Ni6 adsorbed on single-layer 1T-PtSe₂, lowest-energy 2D structure, lying flat by r2SCAN+rVV10 (remark: the flat form isn't level) => shortest Ni-Ni distance within the cluster 2.32 Å, shortest distance to a surface Se atom 2.20 Å, net Bader charge on the cluster 1.07 e, net Hirshfeld spin moment on the cluster 3.4 μB, adhesion energy against the free cluster frozen in this shape (positive if bound) 6.37 eV
Ni3 cluster adsorbed on clean TiC(100), lowest-energy 2D structure, lying flat by r2SCAN+rVV10 => shortest Ni-Ni distance within the cluster 2.27 Å, shortest distance to a surface C atom 1.82 Å, net Bader charge on the cluster 0.05 e, net Hirshfeld spin moment on the cluster 2.3 μB, adhesion energy against the free cluster frozen in this shape (positive if bound) 7.23 eV